First-principles data

CsHBr2 in I4/mcm | PBEsol | K_0 11 GPa
Sc2Te3 in R-3c, No. 167 | PET-OMat-S (machine-learned potential) | K_0 49 GPa